| compound | symmetry | case | theory | remark | photon energy at α = 1 × 10⁴ cm⁻¹ [eV] |
|---|---|---|---|---|---|
| trigonal LiH6AsO6 | P3, no. 143 | gap: HSE06, wavelength: 589, thickness: 500 | r2SCAN+rVV10 with independent particles and HSE06's gap, where absorption reaches 1 per μm | by direct transitions alone, 0.47 eV above the indirect gap | 6.56 |
| tetragonal Hg2BrCl | I4mm, no. 107 | gap: HSE06, wavelength: 589, thickness: 500 | r2SCAN+rVV10 with independent particles and HSE06's gap, where absorption reaches 1 per μm | by direct transitions alone, 0.75 eV above the indirect gap | 3.74 |
| monoclinic K3Ca2Y3Se8 | Pm, no. 6 | gap: HSE06, wavelength: 589, thickness: 500 | r2SCAN+rVV10 with independent particles and HSE06's gap, where absorption reaches 1 per μm | - | 2.98 |
| tetragonal SrCaFe2O4 | I-42m, no. 121 | gap: own, wavelength: 589, thickness: 500 | r2SCAN+U+rVV10 with independent particles and r2SCAN+U+rVV10's gap, where absorption reaches 1 per μm | by direct transitions alone, 0.31 eV above the indirect gap | 1.99 |
| B-type Pm2O3 | - | gap: HSE06, wavelength: 589, thickness: 500 | PBE with independent particles and HSE06's gap, where absorption reaches 1 per μm | by direct transitions alone, 0.29 eV above the indirect gap | 5.53 |
| tetragonal CaSiN2 | I-42d, no. 122 | gap: HSE06, wavelength: 589, thickness: 500 | r2SCAN with independent particles and HSE06's gap, where absorption reaches 1 per μm | by direct transitions alone, 0.18 eV above the indirect gap | 5.58 |
| monoclinic FeS2O6F2 | C2, no. 5 | gap: HSE06, wavelength: 589, thickness: 500 | r2SCAN+U with independent particles and HSE06's gap, where absorption reaches 1 per μm | - | 5.81 |
| monoclinic Sc4I3Cl3 | Cm, no. 8 | gap: HSE06, wavelength: 589, thickness: 500 | r2SCAN+rVV10 with independent particles and HSE06's gap, where absorption reaches 1 per μm | by direct transitions alone, 0.20 eV above the indirect gap | 1.06 |
| BiSb3O8 | C2 | gap: HSE06, wavelength: 589, thickness: 500 | r2SCAN+rVV10 with independent particles and HSE06's gap, where absorption reaches 1 per μm | by direct transitions alone, 0.18 eV above the indirect gap | 4.05 |
| rhombohedral NaLi2Zn3P3 | R3m, no. 160 | gap: HSE06, wavelength: 589, thickness: 500 | r2SCAN with independent particles and HSE06's gap, where absorption reaches 1 per μm | by direct transitions alone, 0.19 eV above the indirect gap | 2.14 |
| triclinic ZrNbI5 | P-1, no. 2 | gap: HSE06, wavelength: 589, thickness: 500 | r2SCAN+D4 with independent particles and HSE06's gap, where absorption reaches 1 per μm | by direct transitions alone, 0.15 eV above the indirect gap | 1.59 |
| monoclinic LuSb3F12 | Cm, no. 8 | gap: HSE06, wavelength: 589, thickness: 500 | r2SCAN+D3 with independent particles and HSE06's gap, where absorption reaches 1 per μm | by direct transitions alone, 0.26 eV above the indirect gap | 6.33 |